Compound	System	Method	Remark	¹⁷O NMR quadrupolar coupling parameter C_Q [MHz]	EFG asymmetry parameter η
amorphous InGaZnO4 (a-InGaZnO4)	O atom (neighbours Ga at 1.90 Å (which has 4 O), Zn at 1.92 Å (4 O), Zn at 1.96 Å (4 O), In at 2.62 Å (5 O); 2.5 Å from the defect) at interstitial H (charge -1; as H on metal; nearest metals Zn at 1.7 Å, Ga at 1.7 Å, Zn at 2.7 Å, Ga at 3.2 Å and Ga at 3.2 Å)	r2SCAN meta-GGA	such values missed their lab check; a learned potential made the glass; usually not the lowest form at this charge; the sign means little, as η is near 1	2.69	0.98